DFT results

Task: estimate the ωB97M-V/C-PCM//B3LYP-D4 result for the NH3-facilitated reaction of water with SiH(SiH3)F-SiH3 (a silicon cluster model) that breaks the Si–Si bond in aqueous solution (3 further explicit waters, etchant at 1 mol/L, an alternative to the lowest path found, associative path) (remark: this method missed its lab check).
Answer: Gibbs free energy barrier at 25 °C (largest rise from the reactants or any preceding minimum) 53.7 kJ/mol

Q: What does ωB97M-V/SMD//B3LYP-D4 give for the aqueous TaO(OH)2-OTaO(OH)2 + HF2⁻ reaction (Ta–O cleavage, Ta2O5 cluster model) (no further explicit waters, etchant at 1 mol/L, a path on which the metal first binds the new group) (remark: this method missed its lab check; rough, as its top isn't a saddle; the metal has fewer neighbors than in many solids, so may react far more easily than its film; the metal may hold too few waters; with so few waters the barrier may be far off; ωB97M-V's barriers on metals are below measured ones; forms with a further bridge, which can be much lower, were left out)?
A: The Gibbs free energy barrier at 25 °C (largest rise from the reactants or any preceding minimum) is 51.8 kJ/mol and the decadic logarithm of the Eyring–Polanyi rate per bond in s⁻¹ at 25 °C with etchant at 1 mol dm⁻³ is 3.7.

Q: What does ωB97M-V/C-PCM//B3LYP-D4 give for Si–Si bond cleavage in the SiGe cluster model SiF3-Si(SiH3)(GeH3)2 by F⁻ in aqueous solution (3 further explicit waters, etchant at 1 mol/L, an alternative to the lowest path found, associative path) (remark: this method missed its lab check; rough, as a constrained structure stands in for a saddle)?
A: The Gibbs free energy barrier at 25 °C (largest rise from the reactants or any preceding minimum) is 49.5 kJ/mol.

Q: What does PBE0-D3(BJ)/SMD//B3LYP-D4 give for the aqueous reaction of OH⁻ and N(CH3)4⁺ with Si(NHSiH3)F2-NHSiH3 (a model cluster for Si3N4) that breaks the Si–N bond (3 further explicit waters, etchant at 1 mol/L, its parts already together, associative path) (remark: this method missed its lab check; ωB97M-V's Si-N barriers are far below those from measured etch rates)?
A: The Gibbs free energy barrier at 25 °C (largest rise from the reactants or any preceding minimum) is 44.7 kJ/mol and the log10 of the pseudo-first-order Eyring rate constant per bond in s⁻¹ at 25 °C and 1 mol/L preassociated etchant is 5.0.

Q: What does ωB97M-V/SMD//B3LYP-D4 give for Si–Si bond cleavage in the silicon cluster model SiH(OH)2-SiH3 by HF and H3O⁺ in aqueous solution (3 further explicit waters, etchant at 1 mol/L, its parts already together, associative path) (remark: this method missed its lab check)?
A: The Gibbs free energy barrier at 25 °C (largest rise from the reactants or any preceding minimum) is 97.4 kJ/mol and the log10 of the pseudo-first-order Eyring rate constant per bond in s⁻¹ at 25 °C and 1 mol/L preassociated etchant is -4.3.

Q: What does r²SCAN-D4/SMD//B3LYP-D4 give for the aqueous cleavage of the Ge-O bond of Ge(OH)3-OSiH3 (a cluster model of SiGe's oxide) by OH⁻ (4 further explicit waters, etchant at 1 mol/L, an alternative to the lowest path found, associative path) (remark: this method missed its lab check)?
A: The Gibbs free energy barrier at 25 °C (largest rise from the reactants or any preceding minimum) is 28.1 kJ/mol.

Task: estimate the LC-ωPBE-D3(BJ)/SMD//B3LYP-D4 result for the aqueous cleavage of the Si-O bond of Si(OH)3-OB(OH)3⁻ (a cluster model of borosilicate glass) by H2F3⁻ (3 further explicit waters, etchant at 1 mol/L, associative path) (remark: this method missed its lab check; continuum solvation is poor at so high a charge).
Answer: Gibbs free energy barrier at 25 °C (largest rise from the reactants or any preceding minimum) 51.4 kJ/mol and decadic logarithm of the Eyring–Polanyi rate per bond in s⁻¹ at 25 °C with etchant at 1 mol dm⁻³ 3.8

Task: estimate the ωB97M-V/C-PCM//B3LYP-D4 result for the aqueous cleavage of the Hf-O bond of Hf(OH)3-OY(OH)2(H2O) (a cluster model of doped or mixed HfO2) by HF (3 further explicit waters, etchant at 1 mol/L, a path on which the metal first binds the new group) (remark: this method missed its lab check; a structure keeps a stray imaginary mode; the metal has fewer neighbors than in many solids, so may react far more easily than its film; the metal may hold too few waters; ωB97M-V's barriers on metals are below measured ones; forms with a further bridge, which can be much lower, were left out).
Answer: Gibbs free energy barrier at 25 °C (largest rise from the reactants or any preceding minimum) 60.7 kJ/mol and decadic logarithm of the Eyring–Polanyi rate per bond in s⁻¹ at 25 °C with etchant at 1 mol dm⁻³ 2.2